Computed values

optB88-vdW//rev-vdW-DF2 predicts that atomic fluorine adsorbed as a layer on Rh(111) (surface cell area 1.01 nm²) (remark: the surface itself rearranges) has an E_form per adsorbate (mean, 17.9 nm⁻², F2(g) reference) of -1.81 eV.
optB88-vdW//rev-vdW-DF2 gives BH adsorbed on Mo(321) (surface cell area 1.11 nm²) an average formation energy per adsorbed species at 16.2 per square nanometre, relative to BH3 and H2 in the gas phase of -1.64 eV, an average formation energy per adsorbed species at 21.6 per square nanometre, relative to BH3 and H2 in the gas phase of -1.47 eV, an average formation energy per adsorbed species at 22.5 per square nanometre, relative to BH3 and H2 in the gas phase of -1.44 eV and an average formation energy per adsorbed species at 23.4 per square nanometre, relative to BH3 and H2 in the gas phase of -1.41 eV.
rev-vdW-DF2 predicts that an adlayer of atomic N on Ni(111) (0.85 nm² cell) (remark: not checked against measurements; at best metastable in rev-vdW-DF2; lies above a mixture of thinner and denser layers in rev-vdW-DF2) has an E_form per adsorbate (mean, 16.5 nm⁻², N2(g) reference) of 1.06 eV.
optB88-vdW//rev-vdW-DF2 predicts that an adlayer of N(CH3)2 on Si-terminated TiSi2(111) in the C54 phase (surface cell area 1.36 nm²) (remark: not checked against measurements) has an average formation energy per adsorbate at a coverage of 0.7 nm⁻², relative to gas-phase CH4, NH3 and H2 of 0.92 eV, an average formation energy per adsorbate at a coverage of 2.2 nm⁻², relative to gas-phase CH4, NH3 and H2 of 0.88 eV, an average formation energy per adsorbate at a coverage of 2.9 nm⁻², relative to gas-phase CH4, NH3 and H2 of 0.92 eV, an average formation energy per adsorbate at a coverage of 3.7 nm⁻², relative to gas-phase CH4, NH3 and H2 of 0.99 eV and an average formation energy per adsorbate at a coverage of 5.1 nm⁻², relative to gas-phase CH4, NH3 and H2 of 1.21 eV.
optB88-vdW//rev-vdW-DF2 predicts that an adlayer of atomic Al on Al-terminated Al3Ta(110) (1.4 nm² cell) (remark: not checked against measurements; lies above a mixture of thinner and denser layers in rev-vdW-DF2) has a mean formation energy per adsorbate at 15.1 per nm², against Al(s) of 0.02 eV.
rev-vdW-DF2 gives SiH adsorbed on W(110) (surface cell area 1.14 nm²) an average formation energy per adsorbed species at 0.9 per square nanometre, relative to SiH4 and H2 in the gas phase of -1.68 eV, an average formation energy per adsorbed species at 2.6 per square nanometre, relative to SiH4 and H2 in the gas phase of -1.71 eV, an average formation energy per adsorbed species at 5.3 per square nanometre, relative to SiH4 and H2 in the gas phase of -1.75 eV, an average formation energy per adsorbed species at 7.9 per square nanometre, relative to SiH4 and H2 in the gas phase of -1.71 eV, an average formation energy per adsorbed species at 10.5 per square nanometre, relative to SiH4 and H2 in the gas phase of -1.54 eV and an average formation energy per adsorbed species at 12.3 per square nanometre, relative to SiH4 and H2 in the gas phase of -1.31 eV.
optB88-vdW//rev-vdW-DF2 gives CHC adsorbed on N/Ti-terminated TiN(100) (surface cell area 1.07 nm²) (remark: not checked against measurements; the surface itself rearranges) an average formation energy per adsorbed species at 5.6 per square nanometre, relative to CH4 and H2 in the gas phase of 4.08 eV, an average formation energy per adsorbed species at 7.5 per square nanometre, relative to CH4 and H2 in the gas phase of 4.15 eV and an average formation energy per adsorbed species at 9.3 per square nanometre, relative to CH4 and H2 in the gas phase of 4.30 eV.
optB88-vdW//rev-vdW-DF2 gives an adlayer of CH3O on Si-terminated NiSi2(111) (1.15 nm² cell) (remark: not checked against measurements; the surface itself rearranges; may be far too high, as forms that rebuild the surface were set aside) an average formation energy per adsorbate at a coverage of 11.3 nm⁻², relative to gas-phase CH4, H2O and H2 of 0.40 eV.
rev-vdW-DF2 gives Si-terminated PtSi(011) bearing a CH3O adlayer (axes b < a < c) (surface cell area 1.58 nm²) (remark: not checked against measurements) an average formation energy per adsorbate at a coverage of 0.6 nm⁻², relative to gas-phase CH4, H2O and H2 of -0.47 eV, an average formation energy per adsorbate at a coverage of 2.5 nm⁻², relative to gas-phase CH4, H2O and H2 of -0.51 eV, an average formation energy per adsorbate at a coverage of 3.8 nm⁻², relative to gas-phase CH4, H2O and H2 of -0.51 eV and an average formation energy per adsorbate at a coverage of 5.1 nm⁻², relative to gas-phase CH4, H2O and H2 of -0.52 eV.
RPBE//rev-vdW-DF2 predicts that an adlayer of C* on ScSi(010) (Sc/Si termination, c < a < b) (surface cell area 1.16 nm²) (remark: not checked against measurements; lies above a mixture of thinner and denser layers in rev-vdW-DF2) has an average formation energy per adsorbed species at 3.4 per square nanometre, relative to CH4 and H2 in the gas phase of 2.50 eV and an average formation energy per adsorbed species at 5.2 per square nanometre, relative to CH4 and H2 in the gas phase of 2.51 eV.
r2SCAN+rVV10//rev-vdW-DF2 predicts that an adlayer of atomic Si on Si-terminated MnP-type RhSi(011) (axes b < a < c) (surface cell area 1.58 nm²) (remark: not checked against measurements) has an average formation energy per adsorbed species at 0.6 per square nanometre, relative to SiH4 and H2 in the gas phase of -0.46 eV, an average formation energy per adsorbed species at 2.5 per square nanometre, relative to SiH4 and H2 in the gas phase of -0.40 eV, an average formation energy per adsorbed species at 7.6 per square nanometre, relative to SiH4 and H2 in the gas phase of -0.29 eV, an average formation energy per adsorbed species at 10.1 per square nanometre, relative to SiH4 and H2 in the gas phase of -0.29 eV, an average formation energy per adsorbed species at 12.6 per square nanometre, relative to SiH4 and H2 in the gas phase of -0.30 eV and an average formation energy per adsorbed species at 15.2 per square nanometre, relative to SiH4 and H2 in the gas phase of -0.25 eV.
r2SCAN+rVV10//rev-vdW-DF2 gives an adlayer of atomic C on Ru/Si-terminated CsCl-type RuSi(110) (0.97 nm² cell) (remark: not checked against measurements) an average formation energy per adsorbed species at 1.0 per square nanometre, relative to CH4 and H2 in the gas phase of 2.30 eV and an average formation energy per adsorbed species at 4.1 per square nanometre, relative to CH4 and H2 in the gas phase of 2.52 eV.
optB88-vdW//rev-vdW-DF2 gives a layer of (CH3)3CN adsorbed on the molybdenum/silicon-terminated (110) face of tetragonal-phase MoSi2 (surface cell area 1.61 nm²) (remark: not checked against measurements) an average formation energy per adsorbate at a coverage of 0.6 nm⁻², relative to gas-phase CH4, NH3 and H2 of 1.14 eV, an average formation energy per adsorbate at a coverage of 1.2 nm⁻², relative to gas-phase CH4, NH3 and H2 of 1.17 eV, an average formation energy per adsorbate at a coverage of 1.9 nm⁻², relative to gas-phase CH4, NH3 and H2 of 1.20 eV, an average formation energy per adsorbate at a coverage of 2.5 nm⁻², relative to gas-phase CH4, NH3 and H2 of 1.38 eV and an average formation energy per adsorbate at a coverage of 3.1 nm⁻², relative to gas-phase CH4, NH3 and H2 of 1.60 eV.
rev-vdW-DF2 predicts that an adlayer of SiCl on Ir(111) (1.03 nm² cell) (remark: at best metastable in rev-vdW-DF2) has an average formation energy per adsorbate at a coverage of 10.7 nm⁻², relative to gas-phase SiH4, HCl and H2 of -2.16 eV.
rev-vdW-DF2 gives an adlayer of acac on Ni/Si-terminated NiSi(010) (axes b < a < c) (1.16 nm² cell, acac: acetylacetonate) (remark: not checked against measurements) an average formation energy per adsorbate at a coverage of 0.9 nm⁻², relative to gas-phase CH4, H2O and H2 of 2.53 eV, an average formation energy per adsorbate at a coverage of 1.7 nm⁻², relative to gas-phase CH4, H2O and H2 of 2.65 eV, an average formation energy per adsorbate at a coverage of 2.6 nm⁻², relative to gas-phase CH4, H2O and H2 of 3.28 eV, an average formation energy per adsorbate at a coverage of 3.5 nm⁻², relative to gas-phase CH4, H2O and H2 of 3.89 eV and an average formation energy per adsorbate at a coverage of 4.3 nm⁻², relative to gas-phase CH4, H2O and H2 of 4.28 eV.
rev-vdW-DF2 gives an adlayer of CH2CHCH2 on Ni-terminated δ-Ni2Si(100) (axes b < a < c) (1.05 nm² cell) (remark: not checked against measurements) an average formation energy per adsorbed species at 1.0 per square nanometre, relative to CH4 and H2 in the gas phase of 1.95 eV, an average formation energy per adsorbed species at 1.9 per square nanometre, relative to CH4 and H2 in the gas phase of 1.97 eV, an average formation energy per adsorbed species at 2.9 per square nanometre, relative to CH4 and H2 in the gas phase of 2.00 eV, an average formation energy per adsorbed species at 3.8 per square nanometre, relative to CH4 and H2 in the gas phase of 2.11 eV, an average formation energy per adsorbed species at 4.8 per square nanometre, relative to CH4 and H2 in the gas phase of 2.46 eV and an average formation energy per adsorbed species at 5.7 per square nanometre, relative to CH4 and H2 in the gas phase of 2.78 eV.
RPBE//rev-vdW-DF2 predicts that an adlayer of Cp on Si-terminated IrSi(011) (axes b < a < c) (surface cell area 1.57 nm²) (remark: not checked against measurements) has an average formation energy per adsorbed species at 5.1 per square nanometre, relative to CH4 and H2 in the gas phase of 7.27 eV.
optB88-vdW//rev-vdW-DF2 predicts that a layer of adsorbed SiCl on silicon-terminated Mo3Si (110) (surface cell area 1.35 nm²) (remark: not checked against measurements) has an average formation energy per adsorbate at a coverage of 9.6 nm⁻², relative to gas-phase SiH4, HCl and H2 of -1.11 eV and an average formation energy per adsorbate at a coverage of 11.8 nm⁻², relative to gas-phase SiH4, HCl and H2 of -0.91 eV.
RPBE//rev-vdW-DF2 predicts that a layer of adsorbed CN on Si-terminated ZrSi2(021) (lattice parameters c < a < b) (surface cell area 0.92 nm²) (remark: not checked against measurements) has an average formation energy per adsorbate at a coverage of 1.1 nm⁻², relative to gas-phase CH4, NH3 and H2 of 2.36 eV and an average formation energy per adsorbate at a coverage of 3.3 nm⁻², relative to gas-phase CH4, NH3 and H2 of 2.41 eV.
rev-vdW-DF2 predicts that an adlayer of iPr-amd on Al/Co-terminated CoAl(110) (1.6 nm² cell, iPr-amd: N,N'-diisopropylacetamidinate) (remark: not checked against measurements; the program warned about an electronic state) has an average formation energy per adsorbate at a coverage of 0.6 nm⁻², relative to gas-phase CH4, NH3 and H2 of 5.13 eV.
rev-vdW-DF2 predicts that atomic aluminum adsorbed as a layer on Co(0001) (surface cell area 0.85 nm²) (remark: not checked against measurements) has a mean formation energy per adsorbate at 1.2 per nm², against Al(s) of -0.34 eV, a mean formation energy per adsorbate at 9.4 per nm², against Al(s) of -0.75 eV, a mean formation energy per adsorbate at 11.8 per nm², against Al(s) of -0.74 eV, a mean formation energy per adsorbate at 14.1 per nm², against Al(s) of -0.73 eV, a mean formation energy per adsorbate at 15.3 per nm², against Al(s) of -0.69 eV and a mean formation energy per adsorbate at 18.8 per nm², against Al(s) of -0.33 eV.
r2SCAN+rVV10//rev-vdW-DF2 predicts that an adlayer of NH2 on Al-terminated RuAl(100) (1.07 nm² cell) (remark: not checked against measurements; the surface itself rearranges) has an average formation energy per adsorbed species at 9.3 per square nanometre, relative to NH3 and H2 in the gas phase of -0.81 eV, an average formation energy per adsorbed species at 11.2 per square nanometre, relative to NH3 and H2 in the gas phase of -0.70 eV, an average formation energy per adsorbed species at 13.0 per square nanometre, relative to NH3 and H2 in the gas phase of -0.42 eV and an average formation energy per adsorbed species at 14.0 per square nanometre, relative to NH3 and H2 in the gas phase of -0.27 eV.
optB88-vdW//rev-vdW-DF2 gives atomic hydrogen adsorbed as a layer on Cu(111) (surface cell area 0.9 nm²) an E_form per adsorbate (mean, 1.1 nm⁻², H2(g) reference) of -0.16 eV, an E_form per adsorbate (mean, 4.4 nm⁻², H2(g) reference) of -0.16 eV, an E_form per adsorbate (mean, 6.7 nm⁻², H2(g) reference) of -0.16 eV, an E_form per adsorbate (mean, 8.9 nm⁻², H2(g) reference) of -0.15 eV, an E_form per adsorbate (mean, 11.1 nm⁻², H2(g) reference) of -0.15 eV and an E_form per adsorbate (mean, 13.3 nm⁻², H2(g) reference) of -0.16 eV.
RPBE//rev-vdW-DF2 gives nitrogen adatom layer on the aluminum-terminated (001) surface of θ-CuAl2 (surface cell area 1.46 nm²) (remark: not checked against measurements; the surface itself rearranges; lies above a mixture of thinner and denser layers in rev-vdW-DF2) an E_form per adsorbate (mean, 2.7 nm⁻², N2(g) reference) of -1.26 eV, an E_form per adsorbate (mean, 5.5 nm⁻², N2(g) reference) of -1.29 eV, an E_form per adsorbate (mean, 8.2 nm⁻², N2(g) reference) of -1.29 eV, an E_form per adsorbate (mean, 11.6 nm⁻², N2(g) reference) of -1.15 eV, an E_form per adsorbate (mean, 12.3 nm⁻², N2(g) reference) of -1.06 eV and an E_form per adsorbate (mean, 13.0 nm⁻², N2(g) reference) of -1.01 eV.
optB88-vdW//rev-vdW-DF2 predicts that H/CoSi(100) adlayer system with atomic H on the mixed Co/Si termination (surface cell area 1.17 nm²) (remark: not checked against measurements; the surface itself rearranges) has an E_form per adsorbate (mean, 23.9 nm⁻², H2(g) reference) of 0.03 eV.
rev-vdW-DF2 predicts that H adatom overlayer on Si-terminated WSi2(112) (tetragonal phase) (surface cell area 1.24 nm²) (remark: not checked against measurements; lies above a mixture of thinner and denser layers in rev-vdW-DF2) has an E_form per adsorbate (mean, 14.5 nm⁻², H2(g) reference) of -0.20 eV.
RPBE//rev-vdW-DF2 predicts that an adlayer of NH2 on Pt(111) (1.29 nm² cell) (remark: the surface itself rearranges; at best metastable in rev-vdW-DF2) has an average formation energy per adsorbed species at 14.0 per square nanometre, relative to NH3 and H2 in the gas phase of 1.35 eV.
optB88-vdW//rev-vdW-DF2 predicts that an adlayer of SiH3 on Si-terminated NbSi2(10-12) (1.53 nm² cell) (remark: not checked against measurements; at best metastable in rev-vdW-DF2) has an average formation energy per adsorbed species at 9.8 per square nanometre, relative to SiH4 and H2 in the gas phase of -0.03 eV.
optB88-vdW//rev-vdW-DF2 predicts that Me-amd-covered Ru(10-15) (1.69 nm² cell, Me-amd: N,N'-dimethylacetamidinate) (remark: not checked against measurements; a forced packing, past saturation) has an average formation energy per adsorbate at a coverage of 4.7 nm⁻², relative to gas-phase CH4, NH3 and H2 of 3.56 eV.
r2SCAN+rVV10//rev-vdW-DF2 gives an overlayer of SiCl on Si-terminated HfSi(210) (b < c < a setting) (surface cell area 1.07 nm²) (remark: not checked against measurements; at best metastable in rev-vdW-DF2) an average formation energy per adsorbate at a coverage of 1.9 nm⁻², relative to gas-phase SiH4, HCl and H2 of -1.45 eV and an average formation energy per adsorbate at a coverage of 2.8 nm⁻², relative to gas-phase SiH4, HCl and H2 of -1.36 eV.
RPBE//rev-vdW-DF2 gives Al(CH3) adsorbed on Al/Sc-terminated Al3Sc(111) (surface cell area 1.16 nm²) (remark: not checked against measurements) an E_f per adsorbate at 0.9 nm⁻² (average, referenced to Al(s), CH4(g) and H2(g)) of 0.28 eV, an E_f per adsorbate at 3.4 nm⁻² (average, referenced to Al(s), CH4(g) and H2(g)) of 0.33 eV, an E_f per adsorbate at 5.2 nm⁻² (average, referenced to Al(s), CH4(g) and H2(g)) of 0.47 eV, an E_f per adsorbate at 6.9 nm⁻² (average, referenced to Al(s), CH4(g) and H2(g)) of 0.51 eV, an E_f per adsorbate at 8.6 nm⁻² (average, referenced to Al(s), CH4(g) and H2(g)) of 0.71 eV and an E_f per adsorbate at 10.3 nm⁻² (average, referenced to Al(s), CH4(g) and H2(g)) of 0.91 eV.
r2SCAN+rVV10//rev-vdW-DF2 predicts that a NH adlayer on the Al-terminated γ-TiAl(110) surface (surface cell area 1.37 nm²) (remark: not checked against measurements; the surface itself rearranges; lies above a mixture of thinner and denser layers in rev-vdW-DF2; the slab's lower magnetic state isn't used) has an average formation energy per adsorbed species at 11.0 per square nanometre, relative to NH3 and H2 in the gas phase of -0.93 eV.